Calculated properties

| Crystal | Symmetry | Theory | Result |
|---|---|---|---|
| TeS2 (tellurium disulfide) | Pbcn | hybrid DFT (HSE06) | calculated Eg (direct) 1.98 eV; calculated E_gap with SO coupling 1.93 eV; calculated smallest same-k valence-to-conduction gap with SOC 1.93 eV |
| Mo3Mn3Si2 | R32 | DFT (r2SCAN) | maximum local spin magnetic moment μ_spin within a sphere 2.60 Bohr magnetons |